First-principles data

transition-state theory on RPBE with r2SCAN+rVV10's prefactor predicts that a single Pt adatom on Au(111) under 3% of biaxial tension (remark: not checked against measurements) has a rate per path of hopping in the easiest direction (25 °C) of 2.1e+09 s⁻¹, a rate per path of hopping in the easiest direction (100 °C) of 8.8e+09 s⁻¹, a rate per path of hopping in the easiest direction (250 °C) of 4.4e+10 s⁻¹ and a rate per path of hopping in the easiest direction (400 °C) of 1.1e+11 s⁻¹. transition-state theory on r2SCAN+rVV10 gives Zn_1 on W(110) (remark: this method missed its lab check on barriers) a rate per path of hopping in the easiest direction (25 °C) of 9.6e+06 s⁻¹, a rate per path of hopping in the easiest direction (100 °C) of 1.1e+08 s⁻¹, a rate per path of hopping in the easiest direction (250 °C) of 1.9e+09 s⁻¹ and a rate per path of hopping in the easiest direction (400 °C) of 9e+09 s⁻¹. transition-state theory on r2SCAN+rVV10 predicts that a single Au adatom on Mo(110) under 3% of biaxial tension (remark: not checked against measurements) has a rate per path of hopping in the easiest direction (25 °C) of 1.2e+08 s⁻¹, a rate per path of hopping in the easiest direction (100 °C) of 7.1e+08 s⁻¹, a rate per path of hopping in the easiest direction (250 °C) of 5.4e+09 s⁻¹ and a rate per path of hopping in the easiest direction (400 °C) of 1.7e+10 s⁻¹.